{"compound": "tetragonal ScZrTaN4", "space_group": "P4122, no. 91", "system": "no spin", "method": "r²SCAN", "cell volume per atom [A^3/atom]": 13.0}
{"compound": "InAl3N4", "space_group": "Cm", "method": "r²SCAN", "cell volume per atom [A^3/atom]": 11.6}
{"compound": "orthorhombic La2Zn2BN3", "space_group": "Cmcm, no. 63", "method": "r²SCAN", "cell volume per atom [A^3/atom]": 14.8}
{"compound": "monoclinic LaTh3Co2C4H2", "space_group": "C2, no. 5", "method": "r²SCAN", "cell volume per atom [A^3/atom]": 15.0}